Computed values

With HSE06, we obtain for ZrGeTe4 (#36) a ΔE_f of -0.64 eV/atom.